Computed values

We ran hybrid DFT (HSE06) on SbOF in P21/m and found that its calculated least direct gap is 4.41 eV.
When SnF3 in I4/mmm is calculated with hybrid DFT (HSE06), the calculated least direct gap is 4.19 eV.